First-principles data

a layer of atomic H on the Pt(111) surface, 14.8 H atoms/nm² by BEEF-vdW on rescaled rev-vdW-DF2 geometries (remark: the same calculation in rev-vdW-DF2 missed its lab check on pure metals) -> mean adsorption energy per H atom (H taken from gaseous ½ H2, negative if exothermic) -0.19 eV
layer of atomic H on the Si-terminated IrSi(011) surface, axes b < a < c, 10.2 H atoms/nm² by BEEF-vdW on rescaled rev-vdW-DF2 geometries (remark: the same calculation in rev-vdW-DF2 missed its lab check on pure metals) -> mean adsorption energy per H atom (H taken from gaseous ½ H2, negative if exothermic) -0.40 eV
a layer of atomic H on the Ni/Si-terminated NiSi(111) surface, axes b < a < c, 10.4 H atoms/nm² by rev-vdW-DF2 (remark: this method missed its lab check on pure metals; metastable, as a structure with two adatoms bonded lies lower) -> mean adsorption energy per H atom (H taken from gaseous ½ H2, negative if exothermic) -0.22 eV
layer of atomic H on the Ru(0001) surface, 10.5 H atoms/nm² by BEEF-vdW on rescaled rev-vdW-DF2 geometries (remark: the same calculation in rev-vdW-DF2 missed its lab check on pure metals; metastable, as a structure with another adatom moved lies lower) -> mean adsorption energy per H atom (H taken from gaseous ½ H2, negative if exothermic) -0.36 eV
layer of atomic H on the stepped Ir(211) surface, 9.6 H atoms/nm² by BEEF-vdW on rescaled rev-vdW-DF2 geometries (remark: the same calculation in rev-vdW-DF2 missed its lab check on pure metals) -> mean adsorption energy per H atom (H taken from gaseous ½ H2, negative if exothermic) -0.45 eV
layer of atomic H on the Al/Sc-terminated Al3Sc(111) surface, 10.3 H atoms/nm² by RPBE on rescaled rev-vdW-DF2 geometries (remark: the same calculation in rev-vdW-DF2 missed its lab check on pure metals) -> mean adsorption energy per H atom (H taken from gaseous ½ H2, negative if exothermic) -0.12 eV